Within HSE06, Ag₂ZnGeSeTe₃ [Cm] (remark: doubtful) is found to have a computed energy band gap of 0.38 eV.
Within r²SCAN, Ni2AgSn [P63/mmc] (on the lattice of Ni2InSn) is found to have a phonon-limited in-plane resistivity ρab at 300 K of 11.66 μΩ cm, a c-axis resistivity due to electron-phonon scattering at 300 K of 20.93 μΩ cm, an electron-phonon coupling strength λ of 0.399 and an electronic MFP λe (T = 300 K) of 6.898 nm.
Within PBEsol, CaYSbS [R3m] is found to have a Debye characteristic temperature from elastic data of 307.1 K.
AgCu₂AsSe₄ [I-42m] (on the lattice of AgCu2AsS4) was studied in PBEsol, where its lowest Γ-point phonon frequency excluding acoustic modes (imaginary reported as negative) equals -57.05 1/cm.
Within PBEsol, NaGaSTe [Cc] is found to have an ε(0) of 10.5.
LiVCoAl [F-43m] was studied in PBEsol, where its maximum zone-centre phonon frequency ω_max of the modelled cell equals 539.4 1/cm.
ScInCO [P6₃mc] was studied in PBEsol, where its lowest Γ-point phonon frequency excluding acoustic modes (imaginary reported as negative) equals 54.66 1/cm.
Al₄PAs₂Sb [P-4m2] was studied in PBEsol, where its polycrystalline shear modulus in the Voigt-Reuss-Hill approximation equals 37.06 GPa, its VRH-averaged elastic modulus E equals 94.50 GPa, its elastic tensor component C11 equals 128.1 GPa, its elastic tensor component C12 equals 30.21 GPa and its elastic tensor component C13 equals 53.11 GPa.
InSiO₃ [P-31m] was studied in PBEsol, where its volume equals 13.5 Å³/atom.
Within LDA, ZrWS₃Te [P3m1] is found to have a N(E) within ~0.2 eV of EF of 0.506 states/eV per atom.
Within r²SCAN+D3(BJ), Ag₂ZrCl₆ [R-3] is found to have a formation enthalpy of -1.49 eV/atom.
Ba₃MgAg₂ [P4/mmm] (on the lattice of Ca3MgAg2) was studied in MS0, where its N(E) within ~0.2 eV of EF equals 0.919 states/eV per atom.
Within PBEsol, K2HfH6 [P-62m] is found to have a formation enthalpy of -0.39 eV/atom.
Within HISS, Ti₂CSi [P6₃/mmc] (remark: without LO-TO splitting) is found to have an ω_max(Γ) of 670 1/cm.
Within SOGGA, Au₄Si [I-42m] is found to have a N(E) within ~0.2 eV of EF of 0.119 states/eV per atom, a directionally averaged bare plasma frequency of 3.502 eV, a free-carrier plasma energy in the ab plane of 3.249 eV, a free-carrier plasma energy in the c direction of 3.961 eV, a direction-averaged ρλ of 36.20 10⁻¹⁶ Ω m² and an in-plane ρ0 × λ (⊥ c) of 39.43 10⁻¹⁶ Ω m².
PdO₂F [C222₁] was studied in r²SCAN, where its N(E) within ~0.2 eV of EF equals 0.458 states/eV per atom.
Within LDA, SnHgS₂ [P-3m1] is found to have a volume of 23.6 Å³/atom.
Within r²SCAN+D3(BJ), monoclinic Cu₂GeS₃ (+0.8% uniaxial strain along [001]) is found to have an E_strain of 0.348 meV atom⁻¹ and a uniaxial normal stress (compression negative) of 0.777 GPa.
Within r²SCAN, Ba2TaNbO6 [Fm-3m] is found to have a ρ of 7.767 g/cc, an average nearest-neighbor distance of 2.209 Å, a lattice parameter along the a axis of 8.199 Å, a Nb–neighbour distance averaged over the 6 closest atoms of 2.067 Å and a Ta–neighbour distance averaged over the 6 closest atoms of 2.033 Å.
GeSi₈C [R3m] (at 4 GPa) was studied in PBEsol, where its N(E) within ~0.2 eV of EF equals 0.094 states/eV per atom.
cubic antiperovskite Mg₃NSb was studied in TM, where its volume equals 16.2 Å³/atom.
Ag [R-3m] was studied in r²SCAN, where its electrical resistivity at 300 K equals 2.0 μΩ cm. Measurements on Ag (Fm-3m) find a resistivity of 1.59 μΩ cm (DC).
Y₂Mn₂CSi₂ [C2/m] (at 1.5 GPa) was studied in rMS-RPBEl, where its total magnetic moment per atom equals 0.40 μB per atom.
Within HSE06+D3, PbCdBr₂I₂ [C2/m] (+1.12% shear strain between [010] and [001]) is found to have a computed smallest valence-to-conduction band gap at the same k-point of 3.742 eV, an E_strain of 0.165 meV atom⁻¹ and a shear stress component of 0.122 GPa.
Within r²SCAN, Ge₃Si₂C [I-4m2] is found to have a volume of 18.0 Å³/atom.
Within SevenNet-0+D3(BJ) (machine-learned potential), BiSeCl [P2₁/m] (remark: without LO-TO splitting) is found to have an ω_max(Γ) of 173 1/cm.
Within HISS+SOC, CaLaAgSeTe2 [Cmcm] is found to have a volume of 29.7 Å³/atom.
Within r²SCAN, Ti₂S [P6₃/mmc] (remark: without LO-TO splitting) is found to have an ω_max(Γ) of 357 1/cm.
Within optB88-vdW, rutile-type IrO₂ (+3.38% shear strain between [100] and [001]) is found to have a lowest Γ-point phonon frequency excluding acoustic modes (imaginary reported as negative) of 130.9 1/cm.
PbCd₄Se₅ [I-4] was studied in PBEsol, where its computed smallest valence-to-conduction band gap at the same k-point equals 1.621 eV.
Within rMS-RPBEl, MgTlAsCl₆ [P312] is found to have a hole eff. mass (directional harmonic avg.) of 2.483 m₀.
YCuSnSe₂S [Cc] (+1.2% biaxial strain in the (100) plane) was studied in r²SCAN, where its E_strain equals 1.932 meV atom⁻¹ and its average in-plane stress (tensile positive) equals 1.052 GPa.